wurtzite GaN in P63mc, Mn on Ga's site next to Zn on Ga's site, charge 0, spin 3/2, about Cs symmetry, nucleus: Ga with 4 N at 1.93 to 1.97 Å, 3.17 Å from the atom with the most spin, mean of 2 alike by DD-PBE0 on HSE06 geometries → ⁶⁹Ga quadrupole coupling constant 11.3 MHz, site spin magnetisation (Voronoi-cell integration) 0.012 electrons